| Compound | Symmetry | System | Functional | Remark | Result |
|---|---|---|---|---|---|
| monoclinic ZrO2 | P21/c | Si on Zr's site next to a vacancy of O, charge +1, spin 1/2, on the O site with 3 Zr at a mean 2.09 Å, about C1 symmetry, nucleus: Zr with 6 O at 2.04 to 2.35 Å, 3.82 Å from the atom with the most spin | DD-PBE0 on HSE06 geometries | this charge is never the stable one | Voronoi spin population of the atom 0.319 electrons |
| HfZrO4 | Pc | C on O's site next to Ta on Hf's site, polar orthorhombic phase, Hf and Zr in alternate (001) planes, charge +3, at a 3-fold site of O, C1 symmetry | HSE06 at r²SCAN's lattice | - | mean separation of the defect's carbon atom from 2 neighbouring oxygen atoms 1.476 Å |
| tetragonal Al₃Ru₂ | I4/mmm, #139 | Sb diffusion by exchange with a vacancy, on Al's site, paired with a vacancy of Al, rich limits set by the pure elements or spontaneous vacancies, ignoring other compounds | optB86b-vdW on r²SCAN geometries | the same calculation in r2SCAN missed its lab check; an upper bound; diffusion in real samples may be far faster | activation energy of diffusion with equilibrium vacancies, Ru-rich 2.76 eV; activation energy of diffusion with equilibrium vacancies, Al-rich 3.88 eV |
| hydroxylated hexagonal La₂O₃(0001) with a surface OH concentration of 10.0 × 10¹⁴ cm⁻² | - | O atom (in C4H10AlO; bonded to C and Al, and to La of the surface; accepting 2 H bonds from O) of the adsorbed product of the step O-H* + AlMe2(OiPr) → O-AlMe(OiPr)* + CH4, coverage 0.83 per nm² | r²SCAN on r²SCAN+rVV10 geometries | one of several forms of this termination; the surface is metastable, as it has a lower form; the product may have lower forms | ground-state partial charge on O from Bader analysis -1.38 e |